Simulation summary

A B_As center in zincblende gallium arsenide [F-43m, no. 216] (charge -2, no free-carrier scattering, 1e20 defects/cm³) was studied in r²SCAN + T-matrix and Boltzmann transport (remark: this method missed its lab check on dopants that give free carriers), where its average defect scattering rate of 0.5 THz phonons from mass contrast alone equals 0.0089 ns⁻¹, its average defect scattering rate of 1 THz phonons from mass contrast alone equals 0.15 ns⁻¹, its average defect scattering rate of 1.5 THz phonons from mass contrast alone equals 0.87 ns⁻¹, its average defect scattering rate of 2 THz phonons from mass contrast alone equals 4.4 ns⁻¹, its average defect scattering rate of 3 THz phonons from mass contrast alone equals 22 ns⁻¹ and its average defect scattering rate of 4 THz phonons from mass contrast alone equals 7.8 ns⁻¹. A Ta_Zn center in zincite (zinc oxide) (charge +3, no free-carrier scattering, 1e20 defects/cm³) was studied in r²SCAN + T-matrix and Boltzmann transport (remark: this method missed its lab check on dopants that give free carriers; the longest shear waves are probably too slow), where its average defect scattering rate of 0.5 THz phonons from mass contrast alone equals 0.042 ns⁻¹ and its average defect scattering rate of 1 THz phonons from mass contrast alone equals 0.80 ns⁻¹. Within r²SCAN + T-matrix and Boltzmann transport, a Na_Si center in β-silicon nitride (charge -3, no free-carrier scattering, 1e20 defects/cm³) (remark: this method missed its lab check on dopants that give free carriers; this method makes the pure crystal's conductivity far too high) is found to have an average defect scattering rate of 2 THz phonons from mass contrast alone of 0.0042 ns⁻¹, an average defect scattering rate of 3 THz phonons from mass contrast alone of 0.028 ns⁻¹, an average defect scattering rate of 4 THz phonons from mass contrast alone of 0.070 ns⁻¹, an average defect scattering rate of 6 THz phonons from mass contrast alone of 0.45 ns⁻¹, an average defect scattering rate of 8 THz phonons from mass contrast alone of 1.7 ns⁻¹ and an average defect scattering rate of 12 THz phonons from mass contrast alone of 2.5 ns⁻¹. A Fe_Ga center in beta-gallium oxide (octahedral Ga site, neutral, 5 unpaired electrons, 1e20 defects/cm³) was studied in HSE06 (partly with r²SCAN force constants) + T-matrix and Boltzmann transport (remark: the same calculation in r2SCAN missed its lab check; leaves out scattering by the defect's spin or reorientation; the change in the bonds probably reaches beyond the atoms calculated; the longest shear waves are probably too slow), where its average defect scattering rate of 1 THz phonons from mass contrast alone equals 0.0031 ns⁻¹. As on O's site in MgO [Fm-3m] (charge +1, 2 unpaired electrons, no free-carrier scattering, 1e20 defects/cm³) was studied in HSE06 (partly with r²SCAN force constants) + T-matrix and Boltzmann transport (remark: the same calculation in r2SCAN missed its lab check on dopants that give free carriers; leaves out scattering by the defect's spin or reorientation), where its average defect scattering rate of 2 THz phonons from mass contrast alone equals 0.63 ns⁻¹, its average defect scattering rate of 3 THz phonons from mass contrast alone equals 4.4 ns⁻¹, its average defect scattering rate of 4 THz phonons from mass contrast alone equals 24 ns⁻¹, its average defect scattering rate of 6 THz phonons from mass contrast alone equals 180 ns⁻¹, its average defect scattering rate of 8 THz phonons from mass contrast alone equals 32 ns⁻¹ and its average defect scattering rate of 12 THz phonons from mass contrast alone equals 19 ns⁻¹. A Si_Al center in wurtzite aluminum nitride (charge +1, no free-carrier scattering, 1e20 defects/cm³) was studied in r²SCAN + T-matrix and Boltzmann transport (remark: this method missed its lab check on dopants that give free carriers), where its average defect scattering rate of 2 THz phonons from mass contrast alone equals 0.00019 ns⁻¹, its average defect scattering rate of 3 THz phonons from mass contrast alone equals 0.0010 ns⁻¹, its average defect scattering rate of 4 THz phonons from mass contrast alone equals 0.0035 ns⁻¹, its average defect scattering rate of 6 THz phonons from mass contrast alone equals 0.025 ns⁻¹, its average defect scattering rate of 8 THz phonons from mass contrast alone equals 0.18 ns⁻¹ and its average defect scattering rate of 12 THz phonons from mass contrast alone equals 0.26 ns⁻¹. Within r²SCAN + T-matrix and Boltzmann transport, H on C's site in C [Fd-3m] (neutral, 1 unpaired electron, H relaxed off the site, 1e20 defects/cm³) (remark: this method missed its lab check; leaves out scattering by the defect's spin or reorientation) is found to have an average defect scattering rate of 4 THz phonons from mass contrast alone of 0.034 ns⁻¹, an average defect scattering rate of 6 THz phonons from mass contrast alone of 0.17 ns⁻¹, an average defect scattering rate of 8 THz phonons from mass contrast alone of 0.51 ns⁻¹, an average defect scattering rate of 12 THz phonons from mass contrast alone of 2.4 ns⁻¹, an average defect scattering rate of 16 THz phonons from mass contrast alone of 8.1 ns⁻¹ and an average defect scattering rate of 24 THz phonons from mass contrast alone of 37 ns⁻¹. Within r²SCAN + T-matrix and Boltzmann transport, a S_O center in wurtzite beryllium oxide [P63mc, no. 186] (neutral, 1e20 defects/cm³) (remark: this method missed its lab check) is found to have an average defect scattering rate of 3 THz phonons from mass contrast alone of 0.17 ns⁻¹, an average defect scattering rate of 4 THz phonons from mass contrast alone of 0.60 ns⁻¹, an average defect scattering rate of 6 THz phonons from mass contrast alone of 4.4 ns⁻¹, an average defect scattering rate of 8 THz phonons from mass contrast alone of 25 ns⁻¹, an average defect scattering rate of 12 THz phonons from mass contrast alone of 42 ns⁻¹ and an average defect scattering rate of 16 THz phonons from mass contrast alone of 47 ns⁻¹. Within PBEsol (partly with r²SCAN force constants) + T-matrix and Boltzmann transport, an Y_Ge center in diamond-cubic germanium (charge -1, Y relaxed off the site, no free-carrier scattering, 1e20 defects/cm³) (remark: the same calculation in r2SCAN missed its lab check on dopants that give free carriers; from a small supercell, whose images affect the defect strongly; the host's gap nearly or wholly closes in this functional; rough, as an atom is too loosely held to be harmonic; rough, as it relaxed to another structure than r2SCAN's; that move may be an artifact of one k-point; rough, as its distortion may be an artifact of one k-point) is found to have an average defect scattering rate of 0.5 THz phonons from mass contrast alone of 0.00072 ns⁻¹, an average defect scattering rate of 1 THz phonons from mass contrast alone of 0.014 ns⁻¹, an average defect scattering rate of 1.5 THz phonons from mass contrast alone of 0.15 ns⁻¹, an average defect scattering rate of 2 THz phonons from mass contrast alone of 1.3 ns⁻¹, an average defect scattering rate of 3 THz phonons from mass contrast alone of 1.4 ns⁻¹ and an average defect scattering rate of 4 THz phonons from mass contrast alone of 0.41 ns⁻¹. A Zn_Al center in zincblende aluminum phosphide (charge -1, no free-carrier scattering, 1e20 defects/cm³) was studied in r²SCAN + T-matrix and Boltzmann transport (remark: this method missed its lab check on dopants that give free carriers), where its average defect scattering rate of 1 THz phonons from mass contrast alone equals 0.074 ns⁻¹, its average defect scattering rate of 1.5 THz phonons from mass contrast alone equals 0.47 ns⁻¹, its average defect scattering rate of 2 THz phonons from mass contrast alone equals 2.1 ns⁻¹, its average defect scattering rate of 3 THz phonons from mass contrast alone equals 39 ns⁻¹, its average defect scattering rate of 4 THz phonons from mass contrast alone equals 63 ns⁻¹ and its average defect scattering rate of 6 THz phonons from mass contrast alone equals 34 ns⁻¹. Within HSE06 (partly with r²SCAN force constants) + T-matrix and Boltzmann transport, a vanadium atom occupying an Al lattice site in α-alumina (charge -1, 3 unpaired electrons, no free-carrier scattering, 1e20 defects/cm³) (remark: the same calculation in r2SCAN missed its lab check on dopants that give free carriers; leaves out scattering by the defect's spin or reorientation) is found to have an average defect scattering rate of 2 THz phonons from mass contrast alone of 0.063 ns⁻¹, an average defect scattering rate of 3 THz phonons from mass contrast alone of 0.38 ns⁻¹, an average defect scattering rate of 4 THz phonons from mass contrast alone of 1.6 ns⁻¹, an average defect scattering rate of 6 THz phonons from mass contrast alone of 25 ns⁻¹, an average defect scattering rate of 8 THz phonons from mass contrast alone of 59 ns⁻¹ and an average defect scattering rate of 12 THz phonons from mass contrast alone of 29 ns⁻¹. Within r²SCAN + T-matrix and Boltzmann transport, Al on C's site in 3C-SiC [F-43m] (charge +1, 2 unpaired electrons, no free-carrier scattering, 1e20 defects/cm³) (remark: this method missed its lab check on dopants that give free carriers; leaves out scattering by the defect's spin or reorientation; rough, as its electronic state depends on the k-points) is found to have an average defect scattering rate of 2 THz phonons from mass contrast alone of 0.019 ns⁻¹, an average defect scattering rate of 3 THz phonons from mass contrast alone of 0.10 ns⁻¹, an average defect scattering rate of 4 THz phonons from mass contrast alone of 0.38 ns⁻¹, an average defect scattering rate of 6 THz phonons from mass contrast alone of 2.7 ns⁻¹, an average defect scattering rate of 8 THz phonons from mass contrast alone of 15 ns⁻¹ and an average defect scattering rate of 12 THz phonons from mass contrast alone of 11 ns⁻¹. Sn on Ge's site in rutile GeO2 [P42/mnm] (neutral, 1e20 defects/cm³) was studied in HSE06 (partly with r²SCAN force constants) + T-matrix and Boltzmann transport (remark: the same calculation in r2SCAN missed its lab check), where its average defect scattering rate of 1.5 THz phonons from mass contrast alone equals 0.070 ns⁻¹, its average defect scattering rate of 2 THz phonons from mass contrast alone equals 0.25 ns⁻¹, its average defect scattering rate of 3 THz phonons from mass contrast alone equals 2.0 ns⁻¹, its average defect scattering rate of 4 THz phonons from mass contrast alone equals 16 ns⁻¹, its average defect scattering rate of 6 THz phonons from mass contrast alone equals 26 ns⁻¹ and its average defect scattering rate of 8 THz phonons from mass contrast alone equals 15 ns⁻¹. A La_In center in cubic indium oxide (C2-symmetric In site, neutral, 1e20 defects/cm³) was studied in r²SCAN + T-matrix and Boltzmann transport (remark: this method missed its lab check), where its average defect scattering rate of 0.5 THz phonons from mass contrast alone equals 0.00070 ns⁻¹, its average defect scattering rate of 1 THz phonons from mass contrast alone equals 0.012 ns⁻¹, its average defect scattering rate of 1.5 THz phonons from mass contrast alone equals 0.066 ns⁻¹, its average defect scattering rate of 2 THz phonons from mass contrast alone equals 0.26 ns⁻¹, its average defect scattering rate of 3 THz phonons from mass contrast alone equals 2.2 ns⁻¹ and its average defect scattering rate of 4 THz phonons from mass contrast alone equals 4.7 ns⁻¹. A Na_B center in c-boron nitride (charge +1, 3 unpaired electrons, no free-carrier scattering, 1e20 defects/cm³) was studied in PBEsol (partly with r²SCAN force constants) + T-matrix and Boltzmann transport (remark: the same calculation in r2SCAN missed its lab check on dopants that give free carriers; leaves out scattering by the defect's spin or reorientation; from a small supercell, whose images affect the defect strongly), where its average defect scattering rate of 3 THz phonons from mass contrast alone equals 0.023 ns⁻¹, its average defect scattering rate of 4 THz phonons from mass contrast alone equals 0.078 ns⁻¹, its average defect scattering rate of 6 THz phonons from mass contrast alone equals 0.48 ns⁻¹, its average defect scattering rate of 8 THz phonons from mass contrast alone equals 2.0 ns⁻¹, its average defect scattering rate of 12 THz phonons from mass contrast alone equals 25 ns⁻¹ and its average defect scattering rate of 16 THz phonons from mass contrast alone equals 56 ns⁻¹. Within PBEsol (partly with r²SCAN force constants) + T-matrix and Boltzmann transport, a Sb_As center in cubic indium arsenide [F-43m, no. 216] (neutral, 1e20 defects/cm³) (remark: the same calculation in r2SCAN missed its lab check; the host's gap nearly or wholly closes in this functional) is found to have an average defect scattering rate of 0.5 THz phonons from mass contrast alone of 0.013 ns⁻¹, an average defect scattering rate of 1 THz phonons from mass contrast alone of 0.52 ns⁻¹, an average defect scattering rate of 1.5 THz phonons from mass contrast alone of 4.8 ns⁻¹ and an average defect scattering rate of 2 THz phonons from mass contrast alone of 2.4 ns⁻¹. A Ta_In center in indium gallium zinc oxide [R3m, no. 160] (ordered model, charge +2, no free-carrier scattering, 1e20 defects/cm³) was studied in PBEsol (partly with r²SCAN force constants) + T-matrix and Boltzmann transport (remark: the same calculation in r2SCAN missed its lab check on dopants that give free carriers; the real, disordered material conducts heat much less well), where its average defect scattering rate of 0.5 THz phonons from mass contrast alone equals 0.0057 ns⁻¹, its average defect scattering rate of 1 THz phonons from mass contrast alone equals 0.10 ns⁻¹, its average defect scattering rate of 1.5 THz phonons from mass contrast alone equals 0.73 ns⁻¹, its average defect scattering rate of 2 THz phonons from mass contrast alone equals 9.3 ns⁻¹, its average defect scattering rate of 3 THz phonons from mass contrast alone equals 14 ns⁻¹ and its average defect scattering rate of 4 THz phonons from mass contrast alone equals 21 ns⁻¹. A Zr_Ge center in zincblende GeSi (ordered model, neutral, Zr relaxed off the site, 1e20 defects/cm³) was studied in r²SCAN + T-matrix and Boltzmann transport (remark: this method missed its lab check; the real, disordered material conducts heat much less well), where its average defect scattering rate of 0.5 THz phonons from mass contrast alone equals 0.00064 ns⁻¹, its average defect scattering rate of 1 THz phonons from mass contrast alone equals 0.011 ns⁻¹, its average defect scattering rate of 1.5 THz phonons from mass contrast alone equals 0.072 ns⁻¹, its average defect scattering rate of 2 THz phonons from mass contrast alone equals 0.36 ns⁻¹, its average defect scattering rate of 3 THz phonons from mass contrast alone equals 5.7 ns⁻¹ and its average defect scattering rate of 4 THz phonons from mass contrast alone equals 4.9 ns⁻¹. Within HSE06 (partly with r²SCAN force constants) + T-matrix and Boltzmann transport, a Ti_Hf center in monoclinic hafnium oxide [P21/c, no. 14] (neutral, 1e20 defects/cm³) (remark: the same calculation in r2SCAN missed its lab check; the host's anharmonic force constants fit less well than usual) is found to have an average defect scattering rate of 1.5 THz phonons from mass contrast alone of 0.55 ns⁻¹, an average defect scattering rate of 2 THz phonons from mass contrast alone of 1.7 ns⁻¹, an average defect scattering rate of 3 THz phonons from mass contrast alone of 11 ns⁻¹, an average defect scattering rate of 4 THz phonons from mass contrast alone of 34 ns⁻¹, an average defect scattering rate of 6 THz phonons from mass contrast alone of 48 ns⁻¹ and an average defect scattering rate of 8 THz phonons from mass contrast alone of 26 ns⁻¹. Within PBEsol (partly with r²SCAN force constants) + T-matrix and Boltzmann transport, a P_Al center in B3 aluminum arsenide (neutral, 1e20 defects/cm³) (remark: the same calculation in r2SCAN missed its lab check; from a small supercell, whose images affect the defect strongly; the force constants are rough) is found to have an average defect scattering rate of 0.5 THz phonons from mass contrast alone of 5.7e-05 ns⁻¹, an average defect scattering rate of 1 THz phonons from mass contrast alone of 0.0011 ns⁻¹, an average defect scattering rate of 1.5 THz phonons from mass contrast alone of 0.0073 ns⁻¹, an average defect scattering rate of 2 THz phonons from mass contrast alone of 0.046 ns⁻¹, an average defect scattering rate of 3 THz phonons from mass contrast alone of 0.27 ns⁻¹ and an average defect scattering rate of 4 THz phonons from mass contrast alone of 0.23 ns⁻¹. A Zr_B center in c-boron arsenide (charge +1, Zr relaxed off the site, no free-carrier scattering, 1e20 defects/cm³) was studied in HSE06 (partly with r²SCAN force constants) + T-matrix and Boltzmann transport (remark: the same calculation in r2SCAN missed its lab check on dopants that give free carriers; from a small supercell, whose images affect the defect strongly), where its average defect scattering rate of 1.5 THz phonons from mass contrast alone equals 0.29 ns⁻¹, its average defect scattering rate of 2 THz phonons from mass contrast alone equals 1.1 ns⁻¹, its average defect scattering rate of 3 THz phonons from mass contrast alone equals 12 ns⁻¹, its average defect scattering rate of 4 THz phonons from mass contrast alone equals 81 ns⁻¹, its average defect scattering rate of 6 THz phonons from mass contrast alone equals 31 ns⁻¹ and its average defect scattering rate of 8 THz phonons from mass contrast alone equals 27 ns⁻¹. A Si_N center in wurtzite gallium nitride [P63mc, no. 186] (charge -1, no free-carrier scattering, 1e20 defects/cm³) was studied in PBEsol (partly with r²SCAN force constants) + T-matrix and Boltzmann transport (remark: the same calculation in r2SCAN missed its lab check on dopants that give free carriers; the change in the bonds probably reaches beyond the atoms calculated), where its average defect scattering rate of 1 THz phonons from mass contrast alone equals 0.0019 ns⁻¹, its average defect scattering rate of 1.5 THz phonons from mass contrast alone equals 0.0098 ns⁻¹, its average defect scattering rate of 2 THz phonons from mass contrast alone equals 0.031 ns⁻¹, its average defect scattering rate of 3 THz phonons from mass contrast alone equals 0.17 ns⁻¹, its average defect scattering rate of 4 THz phonons from mass contrast alone equals 0.78 ns⁻¹ and its average defect scattering rate of 6 THz phonons from mass contrast alone equals 0.77 ns⁻¹. Within r²SCAN + T-matrix and Boltzmann transport, an Y_Sn center in rutile tin dioxide (charge -1, no free-carrier scattering, 1e20 defects/cm³) (remark: this method missed its lab check on dopants that give free carriers) is found to have an average defect scattering rate of 1.5 THz phonons from mass contrast alone of 0.052 ns⁻¹, an average defect scattering rate of 2 THz phonons from mass contrast alone of 0.19 ns⁻¹, an average defect scattering rate of 3 THz phonons from mass contrast alone of 1.4 ns⁻¹, an average defect scattering rate of 4 THz phonons from mass contrast alone of 8.8 ns⁻¹, an average defect scattering rate of 6 THz phonons from mass contrast alone of 13 ns⁻¹ and an average defect scattering rate of 8 THz phonons from mass contrast alone of 8.2 ns⁻¹. An O_P center in zincblende gallium phosphide [F-43m, no. 216] (charge -1, no free-carrier scattering, 1e20 defects/cm³) was studied in r²SCAN + T-matrix and Boltzmann transport (remark: this method missed its lab check on dopants that give free carriers), where its average defect scattering rate of 0.5 THz phonons from mass contrast alone equals 0.00041 ns⁻¹, its average defect scattering rate of 1 THz phonons from mass contrast alone equals 0.0070 ns⁻¹, its average defect scattering rate of 1.5 THz phonons from mass contrast alone equals 0.039 ns⁻¹, its average defect scattering rate of 2 THz phonons from mass contrast alone equals 0.15 ns⁻¹ and its average defect scattering rate of 3 THz phonons from mass contrast alone equals 1.4 ns⁻¹.